Calculated properties

methylated a-SiO2 (SiOCH model) with 2.8 Si-CH3 and 1.4 OH per nm², bis(dimethylamino)dimethylsilane adsorbed, lateral cell area 1.45 nm², under 10 Pa of gas | transition-state theory on rev-vdW-DF2//r²SCAN+rVV10 (remark: not checked against measurements; one patch of a glass that a learned potential made; the slab may have a lower form) | log10 of the equilibrium fractional coverage by the intact molecule, ignoring reactions (250 °C) -6.6